DFT results

Gd2CuO4 (I4/mmm), (100) surface, 7.7 Å film by HSEsol -> largest on-site spin moment 6.850 μB
trigonal Na2TeF6 (P312) by DFT (PBEsol) -> formation energy -2.4 eV/atom
MgHfPt2As2 (I-42d) by r2SCAN meta-GGA -> mean atomic volume 19 Å³ per atom
hexagonal Al3IrCa3Si2(10-10) (P-62m), 17.8 Å thick layer by HISS+SOC -> theoretical band gap 0.0 eV
monoclinic Ti2CuO5 (C2/c), neutral Cu vacancy, 32 atoms per supercell by HISS -> theoretical HOMO-LUMO gap 0.765 eV, net magnetic moment of the simulation cell (spin only) 1 μB, largest on-site spin moment 0.984 μB
rhombohedral Zr2MgN(11-20) (R3m), 4.9 Å thick layer by HSE06 hybrid DFT -> density of states N(E) averaged over approximately EF ± 0.2 eV 0.760 states/eV per atom
monoclinic Bi2PbTe3Se (Pm) by GFN1-xTB (tight binding) -> G_Hill 23.36 GPa, Hill Young's modulus EH 62.34 GPa, max. Γ phonon freq. (computed cell) 200.1 1/cm, enthalpy of mixing ΔH_mix from the R-3m end members PbBi2Te4 and PbBi2Se4 -3.099 meV atom⁻¹, νH 0.334
tetragonal TaNa2RbSe4(100) (I-42m), 15.1 Å thick layer by HSE06 hybrid DFT -> CBM depth below vacuum 3.5 eV
monoclinic Sc5NCl8 (C2/m), neutral Sc vacancy (12-fold site), 28 atoms per supercell by DFT-LDA (remark: doubtful) -> net magnetic moment of the simulation cell (spin only) 0.001 μB, largest on-site spin moment 0.000 μB
cubic ReSTe (F-43m), Ge atom occupying a Re lattice site, on 1 of 16 sublattice sites by DFT-LDA (remark: doubtful: it includes the strain energy of another functional's geometry) -> substitution energy 1.7 eV
rhombohedral MgBaS2O8 (R-3) by DFT (PBEsol) -> bulk elastic modulus 56 GPa
orthorhombic Ga2In2IrSr (Pmma), neutral interstitial Ir, supercell size: 24 atoms, reference: pure elements by SOGGA (remark: doubtful: it includes the strain energy of another functional's geometry) -> E_form 0.5 eV
Cd2ZnS2Se (Cm), neutral Se vacancy (site 2 of 2), 24-atom cell, from the pure elements by r²SCAN+rVV10 (remark: doubtful: it includes the strain energy of another functional's geometry) -> E_form 2.8 eV
tetragonal AlNi2TaGe2 (I4mm) by DFT (PBEsol) -> density of states N(E) averaged over approximately EF ± 0.4 eV 0.415 states/eV per atom, max. Γ phonon freq. (computed cell) 324.5 1/cm
rhombohedral Cd2Mg2KAs3(11-20) (R-3m), 6.6 Å thick layer by SOGGA -> theoretical band gap 0.7 eV
orthorhombic HgCdAsBr (Pmma), isolated sheet, layer count 2 by HSE06+D3 -> cleaving energy 0.3 J m⁻²
hexagonal AlZr3N2 (P6_3/mmc) by r2SCAN meta-GGA -> density of states N(E) averaged over approximately EF ± 0.4 eV 0.413 states/eV per atom
Au3Cu (Pm-3m) by mBEEF -> density of states N(E) averaged over approximately EF ± 0.4 eV 0.256 states/eV per atom
ScIn2Ga2N5 (Cm) by HSE06 hybrid DFT -> theoretical largest spacing between adjacent energy levels near the Fermi level 2.152 eV, theoretical HOMO-LUMO gap 2.152 eV
orthorhombic In2BaS2Se2 (Cccm), P atom occupying a S lattice site, on 1 of 8 sublattice sites by MACE-MPA-0+D3(BJ) (machine-learned potential) -> substitution energy 2.2 eV
orthorhombic Ga3InP3Sb (Pmm2), Ge atom occupying a Sb lattice site, on 1 of 4 sublattice sites by DFT (PBEsol) -> substitution energy 0.0 eV
orthorhombic GaIn3P3As (Amm2), neutral antisite Ga on the As sublattice, 32 atoms per supercell by r2SCAN meta-GGA (remark: doubtful: the moment doesn't fit the electron count, so bands are partly filled on this k-mesh) -> net magnetic moment of the simulation cell (spin only) 0.778 μB, largest on-site spin moment 0.106 μB
orthorhombic Au3Ba6AsP2 (Immm) by SOGGA11 -> enthalpy of mixing ΔH_mix from the Fm-3m end members Ba2AuP and Ba2AuAs 0.067 meV atom⁻¹
tetragonal NiCo2(100) (I4/mmm), 3.7 Å thick layer by DFT-LDA -> work function φ 4.4 eV